Relaxed structures from a DFT study of the La adatom on Si-terminated ThSi2-type LaSi2(101)

They can include metastable forms and reference structures, such as a clean host or a free molecule. Learned potentials proposed many of the starting structures, and made any amorphous part.

A slab (La26Si60), relaxed in r2SCAN with the first 35 atoms held:
86
Lattice="10.941 -7.189 0 10.941 7.189 0 0 0 26" pbc="T T F"
La 2.188 -0.597 6.5
La 6.565 -0.597 6.5
La 10.941 -0.597 6.5
La 15.317 -0.597 6.5
La 19.694 -0.597 6.5
Si 10.941 -5.637 7.187
Si 4.376 1.552 7.187
Si 8.753 1.552 7.187
Si 13.129 1.552 7.187
Si 17.506 1.552 7.187
Si 6.565 -3.413 7.898
Si 10.941 -3.413 7.898
Si 15.317 -3.413 7.898
Si 8.753 3.776 7.898
Si 13.129 3.776 7.898
Si 4.376 -2.376 8.229
Si 8.753 -2.376 8.229
Si 13.129 -2.376 8.229
Si 17.506 -2.376 8.229
Si 10.941 4.814 8.229
Si 4.376 -0.151 8.94
Si 8.753 -0.151 8.94
Si 13.129 -0.151 8.94
Si 17.506 -0.151 8.94
Si 10.941 7.038 8.94
La 8.753 -5.191 9.627
La 13.129 -5.191 9.627
La 6.565 1.998 9.627
La 10.941 1.998 9.627
La 15.317 1.998 9.627
La 6.565 -1.929 10.669
La 10.941 -1.929 10.669
La 15.317 -1.929 10.669
La 8.753 5.26 10.669
La 13.129 5.26 10.669
Si 10.948 -6.906 11.312
Si 4.368 0.273 11.322
Si 8.753 0.29 11.307
Si 13.138 0.273 11.322
Si 17.499 0.283 11.312
Si 8.753 2.51 12.048
Si 10.952 -4.685 12.057
Si 4.367 2.5 12.059
Si 13.139 2.5 12.059
Si 17.495 2.503 12.057
Si 8.753 -3.703 12.403
Si 13.134 -3.671 12.423
Si 6.557 3.509 12.399
Si 10.949 3.509 12.399
Si 15.313 3.517 12.423
Si 8.753 -1.473 13.005
Si 4.389 -1.457 13.106
Si 13.117 -1.457 13.106
Si 17.485 -1.461 13.055
Si 10.961 5.728 13.055
La 6.562 0.714 13.647
La 10.944 0.714 13.647
La 19.694 0.693 13.646
La 2.211 0.709 13.679
La 15.295 0.709 13.679
La 8.753 4.053 14.848
La 6.562 -3.196 14.864
La 10.943 -3.196 14.864
La 15.305 -3.178 14.911
La 13.142 4.011 14.911
Si 8.752 -1.09 15.482
Si 17.506 -1.081 15.496
Si 10.94 6.108 15.496
Si 4.362 -1.066 15.608
Si 13.143 -1.067 15.609
Si 8.753 1.213 15.735
Si 10.926 -6.006 15.928
Si 17.521 1.183 15.928
Si 4.365 1.2 16.039
Si 13.141 1.199 16.04
Si 6.618 -0.451 16.637
Si 10.887 -0.451 16.637
Si 8.753 -5.247 16.711
Si 13.084 -5.234 16.73
Si 19.693 -0.456 16.672
Si 2.127 -0.443 16.709
Si 15.379 -0.442 16.71
Si 6.634 1.961 16.69
Si 10.872 1.96 16.689
Si 15.363 1.956 16.729
La 8.753 0.657 18.505

A slab (La26Si60), relaxed in r2SCAN with the first 35 atoms held:
86
Lattice="10.941 -7.189 0 10.941 7.189 0 0 0 26" pbc="T T F"
La 2.188 -0.597 6.5
La 6.565 -0.597 6.5
La 10.941 -0.597 6.5
La 15.317 -0.597 6.5
La 19.694 -0.597 6.5
Si 10.941 -5.637 7.187
Si 4.376 1.552 7.187
Si 8.753 1.552 7.187
Si 13.129 1.552 7.187
Si 17.506 1.552 7.187
Si 6.565 -3.413 7.898
Si 10.941 -3.413 7.898
Si 15.317 -3.413 7.898
Si 8.753 3.776 7.898
Si 13.129 3.776 7.898
Si 4.376 -2.376 8.229
Si 8.753 -2.376 8.229
Si 13.129 -2.376 8.229
Si 17.506 -2.376 8.229
Si 10.941 4.814 8.229
Si 4.376 -0.151 8.94
Si 8.753 -0.151 8.94
Si 13.129 -0.151 8.94
Si 17.506 -0.151 8.94
Si 10.941 7.038 8.94
La 8.753 -5.191 9.627
La 13.129 -5.191 9.627
La 6.565 1.998 9.627
La 10.941 1.998 9.627
La 15.317 1.998 9.627
La 6.565 -1.929 10.669
La 10.941 -1.929 10.669
La 15.317 -1.929 10.669
La 8.753 5.26 10.669
La 13.129 5.26 10.669
Si 10.938 -6.917 11.306
Si 4.388 0.281 11.307
Si 8.752 0.283 11.317
Si 13.123 0.293 11.308
Si 17.505 0.271 11.317
Si 10.928 -4.693 12.021
Si 4.396 2.498 12.061
Si 8.747 2.503 12.069
Si 13.121 2.506 12.062
Si 17.5 2.493 12.057
Si 8.736 -3.688 12.395
Si 13.136 -3.71 12.388
Si 6.571 3.526 12.419
Si 10.931 3.505 12.385
Si 15.32 3.517 12.4
Si 13.125 -1.485 13.019
Si 4.4 -1.452 13.056
Si 8.762 -1.472 13.065
Si 17.473 -1.44 13.107
Si 10.926 5.721 13.053
La 2.199 0.694 13.639
La 15.276 0.718 13.639
La 6.61 0.698 13.677
La 10.935 0.71 13.661
La 19.664 0.704 13.67
La 10.925 -3.258 14.743
La 6.532 -3.203 14.923
La 15.368 -3.214 14.88
La 8.735 4.033 14.913
La 13.149 4.057 14.862
Si 13.08 -1.098 15.374
Si 4.402 -1.054 15.503
Si 8.781 -1.072 15.497
Si 10.968 6.104 15.474
Si 17.527 -1.057 15.614
Si 10.962 -6.012 15.895
Si 4.361 1.196 15.981
Si 12.976 1.188 15.987
Si 8.86 1.165 16.081
Si 17.54 1.193 16.071
Si 15.229 -0.468 16.537
Si 10.901 2.286 16.489
Si 6.585 1.968 16.631
Si 15.257 2.031 16.553
Si 8.845 -5.243 16.735
Si 13.102 -5.238 16.708
Si 19.802 -0.452 16.687
Si 2.194 -0.448 16.67
Si 6.578 -0.442 16.68
La 11.05 -0.401 17.616
Si 13.962 0.775 18.169

A slab (La26Si60), relaxed in r2SCAN with the first 35 atoms held:
86
Lattice="10.941 -7.189 0 10.941 7.189 0 0 0 26" pbc="T T F"
La 2.188 -0.597 6.5
La 6.565 -0.597 6.5
La 10.941 -0.597 6.5
La 15.317 -0.597 6.5
La 19.694 -0.597 6.5
Si 10.941 -5.637 7.187
Si 4.376 1.552 7.187
Si 8.753 1.552 7.187
Si 13.129 1.552 7.187
Si 17.506 1.552 7.187
Si 6.565 -3.413 7.898
Si 10.941 -3.413 7.898
Si 15.317 -3.413 7.898
Si 8.753 3.776 7.898
Si 13.129 3.776 7.898
Si 4.376 -2.376 8.229
Si 8.753 -2.376 8.229
Si 13.129 -2.376 8.229
Si 17.506 -2.376 8.229
Si 10.941 4.814 8.229
Si 4.376 -0.151 8.94
Si 8.753 -0.151 8.94
Si 13.129 -0.151 8.94
Si 17.506 -0.151 8.94
Si 10.941 7.038 8.94
La 8.753 -5.191 9.627
La 13.129 -5.191 9.627
La 6.565 1.998 9.627
La 10.941 1.998 9.627
La 15.317 1.998 9.627
La 6.565 -1.929 10.669
La 10.941 -1.929 10.669
La 15.317 -1.929 10.669
La 8.753 5.26 10.669
La 13.129 5.26 10.669
Si 10.943 -6.917 11.298
Si 4.382 0.284 11.303
Si 8.753 0.274 11.315
Si 13.13 0.293 11.308
Si 17.495 0.286 11.312
Si 10.952 -4.691 12.008
Si 4.41 2.497 12.067
Si 8.751 2.493 12.087
Si 13.108 2.501 12.074
Si 17.48 2.504 12.086
Si 8.742 -3.688 12.36
Si 13.177 -3.69 12.376
Si 6.573 3.525 12.429
Si 10.934 3.508 12.413
Si 15.286 3.511 12.413
Si 13.15 -1.467 13.019
Si 4.373 -1.448 13.04
Si 8.759 -1.495 13.084
Si 17.499 -1.436 13.07
Si 10.939 5.734 13.057
La 2.198 0.712 13.648
La 19.694 0.714 13.624
La 6.602 0.677 13.68
La 10.931 0.685 13.678
La 15.287 0.713 13.694
La 10.992 -3.24 14.711
La 6.485 -3.162 14.946
La 15.368 -3.148 14.934
La 8.744 3.998 14.922
La 13.101 4.046 14.932
Si 13.107 -1.049 15.42
Si 8.702 -1.104 15.498
Si 4.301 -1.02 15.458
Si 17.531 -0.971 15.518
Si 10.881 6.178 15.493
Si 10.975 -5.966 16.007
Si 4.396 1.232 15.953
Si 13.017 1.183 16.041
Si 17.491 1.246 16.136
Si 8.862 1.107 16.17
Si 8.791 -5.018 16.34
Si 10.926 2.205 16.488
Si 6.586 2.021 16.57
Si 15.237 2.029 16.61
Si 13.124 -5.195 16.689
Si 2.131 -0.413 16.672
Si 15.143 -0.381 16.742
Si 6.3 -0.366 16.764
Si 19.635 -0.282 16.772
Si 8.961 -2.825 17.185
La 10.98 -0.596 17.599

A slab (La26Si60), relaxed in r2SCAN with the first 35 atoms held:
86
Lattice="10.941 -7.189 0 10.941 7.189 0 0 0 26" pbc="T T F"
La 2.188 -0.597 6.5
La 6.565 -0.597 6.5
La 10.941 -0.597 6.5
La 15.317 -0.597 6.5
La 19.694 -0.597 6.5
Si 10.941 -5.637 7.187
Si 4.376 1.552 7.187
Si 8.753 1.552 7.187
Si 13.129 1.552 7.187
Si 17.506 1.552 7.187
Si 6.565 -3.413 7.898
Si 10.941 -3.413 7.898
Si 15.317 -3.413 7.898
Si 8.753 3.776 7.898
Si 13.129 3.776 7.898
Si 4.376 -2.376 8.229
Si 8.753 -2.376 8.229
Si 13.129 -2.376 8.229
Si 17.506 -2.376 8.229
Si 10.941 4.814 8.229
Si 4.376 -0.151 8.94
Si 8.753 -0.151 8.94
Si 13.129 -0.151 8.94
Si 17.506 -0.151 8.94
Si 10.941 7.038 8.94
La 8.753 -5.191 9.627
La 13.129 -5.191 9.627
La 6.565 1.998 9.627
La 10.941 1.998 9.627
La 15.317 1.998 9.627
La 6.565 -1.929 10.669
La 10.941 -1.929 10.669
La 15.317 -1.929 10.669
La 8.753 5.26 10.669
La 13.129 5.26 10.669
Si 10.941 -6.937 11.312
Si 4.387 0.278 11.314
Si 8.752 0.301 11.304
Si 13.13 0.302 11.304
Si 17.496 0.278 11.314
Si 10.941 -4.701 11.955
Si 4.404 2.495 12.064
Si 8.758 2.507 12.095
Si 13.124 2.508 12.095
Si 17.478 2.495 12.064
Si 8.718 -3.693 12.354
Si 13.164 -3.692 12.354
Si 6.574 3.521 12.432
Si 10.941 3.518 12.422
Si 15.307 3.521 12.432
Si 8.729 -1.47 12.999
Si 13.153 -1.469 12.999
Si 4.376 -1.445 13.087
Si 17.507 -1.445 13.086
Si 10.941 5.737 13.1
La 2.195 0.724 13.651
La 6.596 0.7 13.69
La 10.941 0.697 13.664
La 15.286 0.7 13.69
La 19.687 0.724 13.652
La 10.941 -3.212 14.603
La 6.522 -3.202 14.925
La 15.359 -3.201 14.923
La 8.758 4.022 14.964
La 13.124 4.022 14.964
Si 8.755 -1.08 15.396
Si 13.128 -1.079 15.396
Si 4.383 -1.038 15.542
Si 17.497 -1.038 15.54
Si 10.94 6.146 15.555
Si 10.942 -5.903 15.774
Si 8.884 1.113 16.101
Si 12.998 1.113 16.102
Si 4.414 1.212 16.066
Si 17.47 1.211 16.067
Si 8.812 -5.157 16.633
Si 13.071 -5.159 16.633
Si 15.232 1.969 16.649
Si 10.941 2.151 16.553
Si 2.242 -0.411 16.686
Si 6.645 -0.449 16.699
Si 15.237 -0.448 16.699
Si 19.634 -0.41 16.688
Si 6.65 1.967 16.654
La 10.941 -0.8 17.489
Si 10.943 -4.292 17.65

A slab (La40Si96), relaxed in r2SCAN with the first 56 atoms held:
136
Lattice="8.7528 -14.378 0 8.7528 14.378 0 0 0 26" pbc="T T F"
La 8.753 -7.786 6.5
La 2.188 -0.597 6.5
La 6.565 -0.597 6.5
La 10.941 -0.597 6.5
La 15.317 -0.597 6.5
La 4.376 6.592 6.5
La 8.753 6.592 6.5
La 13.129 6.592 6.5
Si 8.753 -12.826 7.187
Si 6.565 -5.637 7.187
Si 10.941 -5.637 7.187
Si 4.376 1.552 7.187
Si 8.753 1.552 7.187
Si 13.129 1.552 7.187
Si 6.565 8.741 7.187
Si 10.941 8.741 7.187
Si 8.753 -10.602 7.898
Si 2.188 -3.413 7.898
Si 6.565 -3.413 7.898
Si 10.941 -3.413 7.898
Si 15.317 -3.413 7.898
Si 4.376 3.776 7.898
Si 8.753 3.776 7.898
Si 13.129 3.776 7.898
Si 6.565 -9.565 8.229
Si 10.941 -9.565 8.229
Si 4.376 -2.375 8.229
Si 8.753 -2.376 8.229
Si 13.129 -2.376 8.229
Si 6.565 4.814 8.229
Si 10.941 4.814 8.229
Si 8.753 12.002 8.229
Si 6.565 -7.34 8.94
Si 10.941 -7.34 8.94
Si 4.376 -0.151 8.94
Si 8.753 -0.151 8.94
Si 13.129 -0.151 8.94
Si 6.565 7.038 8.94
Si 10.941 7.038 8.94
Si 8.753 14.227 8.94
La 4.376 -5.191 9.627
La 8.753 -5.191 9.627
La 13.129 -5.191 9.627
La 2.188 1.998 9.627
La 6.565 1.998 9.627
La 10.941 1.998 9.627
La 15.317 1.998 9.627
La 8.753 9.187 9.627
La 8.753 -9.118 10.669
La 2.188 -1.929 10.669
La 6.565 -1.929 10.669
La 10.941 -1.929 10.669
La 15.317 -1.929 10.669
La 4.376 5.26 10.669
La 8.753 5.26 10.669
La 13.129 5.26 10.669
Si 8.753 -14.097 11.308
Si 6.565 -6.908 11.308
Si 10.941 -6.908 11.308
Si 4.376 0.281 11.308
Si 8.753 0.281 11.308
Si 13.129 0.281 11.308
Si 6.565 7.47 11.308
Si 10.941 7.47 11.308
Si 8.753 -11.87 12.057
Si 6.565 -4.681 12.057
Si 10.941 -4.681 12.057
Si 4.376 2.508 12.057
Si 8.753 2.508 12.057
Si 13.129 2.508 12.057
Si 6.565 9.697 12.057
Si 10.941 9.697 12.057
Si 4.376 -3.698 12.424
Si 8.753 -3.698 12.424
Si 13.129 -3.698 12.424
Si 2.188 3.491 12.424
Si 6.565 3.491 12.424
Si 10.941 3.491 12.424
Si 15.317 3.491 12.424
Si 8.753 10.68 12.424
Si 6.565 -8.66 13.05
Si 10.941 -8.66 13.05
Si 4.376 -1.471 13.05
Si 8.753 -1.471 13.05
Si 13.129 -1.471 13.05
Si 6.565 5.718 13.05
Si 10.941 5.718 13.05
Si 8.753 12.907 13.05
La 4.376 -6.512 13.63
La 8.753 -6.512 13.63
La 13.129 -6.512 13.63
La 2.188 0.677 13.63
La 6.565 0.677 13.63
La 10.941 0.677 13.63
La 15.317 0.677 13.63
La 8.753 7.866 13.63
La 8.753 -10.372 14.937
La 2.188 -3.183 14.937
La 6.565 -3.183 14.937
La 10.941 -3.183 14.937
La 15.317 -3.183 14.937
La 4.376 4.006 14.937
La 8.753 4.006 14.937
La 13.129 4.006 14.937
Si 6.565 -8.27 15.485
Si 10.941 -8.27 15.485
Si 4.376 -1.081 15.485
Si 8.753 -1.081 15.485
Si 13.129 -1.081 15.485
Si 6.565 6.108 15.485
Si 10.941 6.108 15.485
Si 8.753 13.297 15.485
Si 8.753 -13.196 15.91
Si 6.565 -6.006 15.91
Si 10.941 -6.006 15.91
Si 4.376 1.183 15.91
Si 8.753 1.182 15.91
Si 13.129 1.182 15.91
Si 6.565 8.371 15.91
Si 10.941 8.371 15.91
Si 4.376 -5.231 16.625
Si 8.753 -5.231 16.625
Si 13.129 -5.231 16.625
Si 2.188 1.958 16.625
Si 6.565 1.958 16.625
Si 10.941 1.958 16.625
Si 15.317 1.958 16.625
Si 8.753 9.147 16.625
Si 8.753 -7.633 16.654
Si 2.188 -0.445 16.654
Si 6.565 -0.444 16.654
Si 10.941 -0.445 16.654
Si 15.317 -0.445 16.654
Si 4.376 6.744 16.654
Si 8.753 6.744 16.654
Si 13.129 6.744 16.654

A slab (La41Si96), relaxed in r2SCAN with the first 56 atoms held:
137
Lattice="8.7528 -14.378 0 8.7528 14.378 0 0 0 26" pbc="T T F"
La 8.753 -7.786 6.5
La 2.188 -0.597 6.5
La 6.565 -0.597 6.5
La 10.941 -0.597 6.5
La 15.317 -0.597 6.5
La 4.376 6.592 6.5
La 8.753 6.592 6.5
La 13.129 6.592 6.5
Si 8.753 -12.826 7.187
Si 6.565 -5.637 7.187
Si 10.941 -5.637 7.187
Si 4.376 1.552 7.187
Si 8.753 1.552 7.187
Si 13.129 1.552 7.187
Si 6.565 8.741 7.187
Si 10.941 8.741 7.187
Si 8.753 -10.602 7.898
Si 2.188 -3.413 7.898
Si 6.565 -3.413 7.898
Si 10.941 -3.413 7.898
Si 15.317 -3.413 7.898
Si 4.376 3.776 7.898
Si 8.753 3.776 7.898
Si 13.129 3.776 7.898
Si 6.565 -9.565 8.229
Si 10.941 -9.565 8.229
Si 4.376 -2.375 8.229
Si 8.753 -2.376 8.229
Si 13.129 -2.376 8.229
Si 6.565 4.814 8.229
Si 10.941 4.814 8.229
Si 8.753 12.002 8.229
Si 6.565 -7.34 8.94
Si 10.941 -7.34 8.94
Si 4.376 -0.151 8.94
Si 8.753 -0.151 8.94
Si 13.129 -0.151 8.94
Si 6.565 7.038 8.94
Si 10.941 7.038 8.94
Si 8.753 14.227 8.94
La 4.376 -5.191 9.627
La 8.753 -5.191 9.627
La 13.129 -5.191 9.627
La 2.188 1.998 9.627
La 6.565 1.998 9.627
La 10.941 1.998 9.627
La 15.317 1.998 9.627
La 8.753 9.187 9.627
La 8.753 -9.118 10.669
La 2.188 -1.929 10.669
La 6.565 -1.929 10.669
La 10.941 -1.929 10.669
La 15.317 -1.929 10.669
La 4.376 5.26 10.669
La 8.753 5.26 10.669
La 13.129 5.26 10.669
Si 8.75 -14.117 11.302
Si 6.554 -6.885 11.309
Si 10.949 -6.922 11.318
Si 4.378 0.289 11.309
Si 8.755 0.284 11.306
Si 13.127 0.278 11.302
Si 6.561 7.48 11.31
Si 10.955 7.485 11.319
Si 8.748 -11.888 11.997
Si 13.11 2.501 12.049
Si 6.568 -4.681 12.088
Si 10.941 -4.703 12.078
Si 4.39 2.514 12.073
Si 8.764 2.512 12.053
Si 6.554 9.694 12.077
Si 10.949 9.704 12.091
Si 4.382 -3.691 12.443
Si 8.752 -3.697 12.406
Si 13.121 -3.71 12.433
Si 2.197 3.498 12.357
Si 6.588 3.507 12.409
Si 10.939 3.514 12.422
Si 15.283 3.472 12.366
Si 8.749 10.697 12.423
Si 6.545 -8.677 12.979
Si 8.753 -1.467 13.043
Si 13.134 -1.475 13.039
Si 6.567 5.738 13.045
Si 10.943 5.743 13.044
Si 10.934 -8.692 13.103
Si 4.365 -1.453 13.061
Si 8.753 12.917 13.071
La 2.184 0.707 13.613
La 6.557 0.704 13.641
La 10.943 0.686 13.625
La 15.31 0.687 13.633
La 8.752 7.888 13.637
La 4.414 -6.523 13.737
La 8.77 -6.51 13.662
La 13.092 -6.528 13.703
La 8.713 -10.451 14.694
La 2.187 -3.185 14.94
La 10.927 -3.188 14.921
La 6.543 -3.098 14.935
La 8.761 4.006 14.914
La 13.118 4.007 14.9
La 15.337 -3.166 14.96
La 4.459 4.039 14.957
Si 6.662 -8.25 15.322
Si 10.978 -8.334 15.53
Si 8.773 -1.063 15.466
Si 13.128 -1.082 15.467
Si 4.328 -0.977 15.51
Si 10.913 6.135 15.476
Si 6.683 6.163 15.466
Si 8.787 13.357 15.509
Si 6.723 -5.97 15.918
Si 8.782 1.194 15.896
Si 13.113 1.181 15.892
Si 8.692 -13.16 15.999
Si 6.536 8.416 15.978
Si 10.992 8.377 15.997
Si 10.814 -6.107 16.136
Si 4.389 1.255 16.055
Si 2.136 2.161 16.325
Si 8.782 -4.974 16.535
Si 8.812 9.231 16.522
Si 4.478 -5.154 16.608
Si 13.074 -5.219 16.649
Si 10.967 -0.442 16.647
Si 6.629 2.012 16.597
Si 10.957 1.964 16.638
Si 15.265 1.99 16.638
Si 6.641 -0.391 16.676
Si 15.282 -0.422 16.666
Si 8.866 6.809 16.684
Si 2.2 -0.286 16.762
Si 4.721 6.789 16.803
Si 5.174 -7.421 17.091
Si 10.678 -10.033 17.209
La 8.617 -7.808 17.604

A slab (La41Si96), relaxed in r2SCAN with the first 56 atoms held:
137
Lattice="8.7528 -14.378 0 8.7528 14.378 0 0 0 26" pbc="T T F"
La 8.753 -7.786 6.5
La 2.188 -0.597 6.5
La 6.565 -0.597 6.5
La 10.941 -0.597 6.5
La 15.317 -0.597 6.5
La 4.376 6.592 6.5
La 8.753 6.592 6.5
La 13.129 6.592 6.5
Si 8.753 -12.826 7.187
Si 6.565 -5.637 7.187
Si 10.941 -5.637 7.187
Si 4.376 1.552 7.187
Si 8.753 1.552 7.187
Si 13.129 1.552 7.187
Si 6.565 8.741 7.187
Si 10.941 8.741 7.187
Si 8.753 -10.602 7.898
Si 2.188 -3.413 7.898
Si 6.565 -3.413 7.898
Si 10.941 -3.413 7.898
Si 15.317 -3.413 7.898
Si 4.376 3.776 7.898
Si 8.753 3.776 7.898
Si 13.129 3.776 7.898
Si 6.565 -9.565 8.229
Si 10.941 -9.565 8.229
Si 4.376 -2.375 8.229
Si 8.753 -2.376 8.229
Si 13.129 -2.376 8.229
Si 6.565 4.814 8.229
Si 10.941 4.814 8.229
Si 8.753 12.002 8.229
Si 6.565 -7.34 8.94
Si 10.941 -7.34 8.94
Si 4.376 -0.151 8.94
Si 8.753 -0.151 8.94
Si 13.129 -0.151 8.94
Si 6.565 7.038 8.94
Si 10.941 7.038 8.94
Si 8.753 14.227 8.94
La 4.376 -5.191 9.627
La 8.753 -5.191 9.627
La 13.129 -5.191 9.627
La 2.188 1.998 9.627
La 6.565 1.998 9.627
La 10.941 1.998 9.627
La 15.317 1.998 9.627
La 8.753 9.187 9.627
La 8.753 -9.118 10.669
La 2.188 -1.929 10.669
La 6.565 -1.929 10.669
La 10.941 -1.929 10.669
La 15.317 -1.929 10.669
La 4.376 5.26 10.669
La 8.753 5.26 10.669
La 13.129 5.26 10.669
Si 8.755 -14.117 11.302
Si 6.557 -6.922 11.318
Si 10.952 -6.885 11.309
Si 4.379 0.278 11.302
Si 8.75 0.284 11.306
Si 13.128 0.289 11.309
Si 6.551 7.485 11.319
Si 10.944 7.479 11.31
Si 8.758 -11.888 11.997
Si 4.396 2.501 12.048
Si 6.565 -4.703 12.077
Si 10.938 -4.681 12.088
Si 8.742 2.512 12.052
Si 13.116 2.514 12.072
Si 6.556 9.704 12.091
Si 10.951 9.694 12.077
Si 4.384 -3.71 12.433
Si 8.754 -3.697 12.407
Si 13.123 -3.691 12.443
Si 2.223 3.472 12.366
Si 6.567 3.514 12.422
Si 10.917 3.507 12.409
Si 15.309 3.498 12.357
Si 8.757 10.697 12.423
Si 10.961 -8.677 12.979
Si 4.372 -1.475 13.038
Si 8.752 -1.467 13.044
Si 6.562 5.742 13.044
Si 10.939 5.738 13.046
Si 6.572 -8.692 13.102
Si 13.14 -1.453 13.061
Si 8.752 12.917 13.072
La 2.196 0.687 13.633
La 6.562 0.686 13.625
La 10.948 0.704 13.641
La 15.322 0.707 13.613
La 8.754 7.887 13.638
La 4.414 -6.528 13.702
La 8.736 -6.51 13.662
La 13.092 -6.523 13.736
La 8.793 -10.45 14.694
La 6.577 -3.189 14.921
La 15.318 -3.185 14.94
La 10.961 -3.098 14.935
La 4.388 4.007 14.899
La 8.746 4.006 14.913
La 2.168 -3.167 14.96
La 13.047 4.041 14.957
Si 10.845 -8.25 15.322
Si 6.529 -8.333 15.529
Si 4.376 -1.082 15.467
Si 8.731 -1.063 15.466
Si 13.177 -0.977 15.51
Si 6.593 6.134 15.476
Si 10.822 6.162 15.468
Si 8.718 13.356 15.511
Si 10.784 -5.97 15.918
Si 4.393 1.181 15.892
Si 8.725 1.195 15.896
Si 8.815 -13.159 15.998
Si 6.511 8.376 15.997
Si 10.968 8.416 15.977
Si 6.692 -6.106 16.135
Si 13.118 1.255 16.054
Si 15.371 2.162 16.325
Si 8.723 -4.974 16.534
Si 8.691 9.23 16.523
Si 4.43 -5.219 16.648
Si 13.027 -5.153 16.608
Si 6.535 -0.443 16.647
Si 2.241 1.99 16.639
Si 6.549 1.963 16.64
Si 10.878 2.013 16.596
Si 2.221 -0.423 16.665
Si 10.86 -0.39 16.676
Si 8.639 6.808 16.684
Si 15.303 -0.286 16.762
Si 12.784 6.791 16.802
Si 12.334 -7.42 17.091
Si 6.83 -10.033 17.208
La 8.89 -7.808 17.604

A slab (La41Si96), relaxed in r2SCAN with the first 56 atoms held:
137
Lattice="8.7528 -14.378 0 8.7528 14.378 0 0 0 26" pbc="T T F"
La 8.753 -7.786 6.5
La 2.188 -0.597 6.5
La 6.565 -0.597 6.5
La 10.941 -0.597 6.5
La 15.317 -0.597 6.5
La 4.376 6.592 6.5
La 8.753 6.592 6.5
La 13.129 6.592 6.5
Si 8.753 -12.826 7.187
Si 6.565 -5.637 7.187
Si 10.941 -5.637 7.187
Si 4.376 1.552 7.187
Si 8.753 1.552 7.187
Si 13.129 1.552 7.187
Si 6.565 8.741 7.187
Si 10.941 8.741 7.187
Si 8.753 -10.602 7.898
Si 2.188 -3.413 7.898
Si 6.565 -3.413 7.898
Si 10.941 -3.413 7.898
Si 15.317 -3.413 7.898
Si 4.376 3.776 7.898
Si 8.753 3.776 7.898
Si 13.129 3.776 7.898
Si 6.565 -9.565 8.229
Si 10.941 -9.565 8.229
Si 4.376 -2.375 8.229
Si 8.753 -2.376 8.229
Si 13.129 -2.376 8.229
Si 6.565 4.814 8.229
Si 10.941 4.814 8.229
Si 8.753 12.002 8.229
Si 6.565 -7.34 8.94
Si 10.941 -7.34 8.94
Si 4.376 -0.151 8.94
Si 8.753 -0.151 8.94
Si 13.129 -0.151 8.94
Si 6.565 7.038 8.94
Si 10.941 7.038 8.94
Si 8.753 14.227 8.94
La 4.376 -5.191 9.627
La 8.753 -5.191 9.627
La 13.129 -5.191 9.627
La 2.188 1.998 9.627
La 6.565 1.998 9.627
La 10.941 1.998 9.627
La 15.317 1.998 9.627
La 8.753 9.187 9.627
La 8.753 -9.118 10.669
La 2.188 -1.929 10.669
La 6.565 -1.929 10.669
La 10.941 -1.929 10.669
La 15.317 -1.929 10.669
La 4.376 5.26 10.669
La 8.753 5.26 10.669
La 13.129 5.26 10.669
Si 8.753 -14.11 11.303
Si 6.569 -6.896 11.309
Si 10.942 -6.911 11.321
Si 4.375 0.285 11.301
Si 8.754 0.291 11.305
Si 13.131 0.285 11.303
Si 6.563 7.467 11.325
Si 10.935 7.46 11.326
Si 8.757 -11.88 12.019
Si 13.123 2.511 12.049
Si 6.577 -4.682 12.06
Si 10.946 -4.689 12.063
Si 4.375 2.51 12.053
Si 8.754 2.52 12.062
Si 6.562 9.684 12.075
Si 10.941 9.686 12.057
Si 4.381 -3.694 12.402
Si 8.764 -3.694 12.39
Si 13.131 -3.699 12.42
Si 2.196 3.494 12.39
Si 6.56 3.506 12.421
Si 10.934 3.52 12.42
Si 15.316 3.481 12.385
Si 8.753 10.67 12.432
Si 6.572 -8.677 13.025
Si 4.366 -1.471 13.04
Si 8.764 -1.468 13.038
Si 13.136 -1.466 13.039
Si 8.755 12.898 13.047
Si 10.921 -8.67 13.071
Si 6.561 5.727 13.077
Si 10.963 5.736 13.12
La 4.413 -6.485 13.638
La 2.191 0.676 13.622
La 6.564 0.691 13.62
La 10.945 0.695 13.619
La 15.316 0.674 13.621
La 8.757 -6.486 13.661
La 13.086 -6.515 13.679
La 8.773 7.877 13.681
La 8.76 -10.47 14.764
La 2.222 -3.21 14.94
La 10.958 -3.16 14.899
La 6.571 -3.123 14.866
La 4.358 4.002 14.919
La 8.742 4.032 14.942
La 13.102 3.98 14.877
La 15.303 -3.196 14.951
Si 6.628 -8.293 15.379
Si 10.874 -8.262 15.508
Si 4.375 -1.073 15.473
Si 8.771 -1.06 15.459
Si 13.139 -1.065 15.475
Si 6.504 6.102 15.521
Si 8.763 13.274 15.478
Si 10.913 6.109 15.626
Si 8.756 -13.221 15.908
Si 4.376 1.186 15.908
Si 8.752 1.201 15.887
Si 13.135 1.192 15.918
Si 6.547 8.366 15.944
Si 6.703 -6.004 15.973
Si 10.827 -6.017 16.066
Si 10.911 8.362 16.061
Si 4.426 -5.162 16.539
Si 8.783 -4.907 16.476
Si 13.23 6.712 16.52
Si 13.099 -5.235 16.627
Si 2.199 -0.448 16.649
Si 6.582 -0.441 16.638
Si 10.949 -0.432 16.646
Si 2.18 1.961 16.615
Si 6.566 1.957 16.632
Si 10.94 1.972 16.616
Si 15.336 1.972 16.606
Si 15.334 -0.436 16.652
Si 4.313 6.734 16.674
Si 8.644 6.742 16.69
Si 8.693 9.144 16.692
La 8.63 -7.572 17.625
Si 5.713 -6.41 18.162
